DFT results

Q: What does DFT (r2SCAN) give for PtPb (P6<sub>3</sub>/mmc, No. 194)?
A: The volumetric mass density is 14.95 g cm⁻³, the energy relative to competing phases is -58 meV per atom, the cohesive energy of the solid is 4.53 eV per atom and the DOS(E<sub>F</sub>) is 0.47 per eV per atom.